First-principles data

a 6-atom Bi cluster on bare CoSi2(111), ending in a Si-Co-Si trilayer, lowest flat-lying form
functional: r²SCAN+rVV10
r_min(Bi-Bi) within the cluster: 3.24 Å
d_min to surface Co: 2.65 Å
qB(cluster): 0.82 e
cluster net spin magnetic moment from Hirshfeld analysis: 0.0 Bohr magnetons
cluster adhesion energy referenced to the unrelaxed gas-phase cluster in its supported shape (positive means bound): 14.20 eV

a 2-atom Bi cluster on bare RuO2(110), lowest flat-lying form
functional: PBEsol
remark: includes a change of the slab's own moment; the slab's magnetism may be an artefact
r_min(Bi-Bi) within the cluster: 3.05 Å
d_min to surface O: 2.18 Å
qB(cluster): 1.19 e
cluster net spin magnetic moment from Hirshfeld analysis: 0.0 Bohr magnetons
cluster adhesion energy referenced to the unrelaxed gas-phase cluster in its supported shape (positive means bound): 4.05 eV